Calculations on the aqueous oxidation of the Si-Ge bond of Si(OH)-Ge at a corner of a ten-atom cage cut from silicon and capped with H, as on a (111) face, with Si elsewhere (a cluster model of SiGe) by peracetic acid (multistep oxidation in 1 M etchant with 3 extra explicit solvent waters) with ωB97M-V/SMD//B3LYP-D4 (remark: this method missed its lab check; the change with temperature is unreliable; ωB97M-V's barriers for Ge and SiGe are far above those from measured etch rates) yield a ΔG‡ at 80 °C (maximum rise in G from the reactants or any prior minimum) of 99.8 kJ mol⁻¹ and a per-bond log10 TST rate (rate in s⁻¹) for 1 M etchant at T = 80 °C of -1.9.